Computed values

| Formula | Space group | System | Functional | Theoretical energy gap [eV] |
|---|---|---|---|---|
| Cd₆LaSc | P4/mmm | biaxial ε_∥ = +1.6%, (001) plane | rMS-RPBEl | 0.00 |
| Re₃Si₂Te₆ | P-31c | - | HSEsol | 0.00 |
| Ca₄Cd₂As₂BiSb | Cm | constrained to the Ca₄Mg₂As₂BiSb lattice | HSE06 | 1.08 |
| Mg₃Sn₂ZnO₆ | P4mm | at 4.5 gigapascals | r2SCAN | 1.87 |